Computed values

r2SCAN run on zirconium iron silicide Zr2Fe3Si (space group P63/mmc) finished: formation energy = -0.5 eV per atom
r2SCAN run on KSrY(BO3)2 (space group P21/m) finished: energy above hull = 0.0 meV/atom, cohesive energy = 6.34 eV/atom, density = 3.81 g/cm³